Computed values

formula & space group & theory & calculated bandgap [eV] \\
\hline
CsNa$_{2}$P$_{11}$ & R32 & HSE06 & 2.6 \\
SrLaAlGeO6 & F-43m & HSE06 & 5.2 \\
AlTaN$_{2}$ & P6$_{3}$/mmc & r²SCANh & 1.7 \\
Ca$_{8}$Gd$_{15}$CuO$_{32}$ & C2/m & HSE06 & 2.2 \\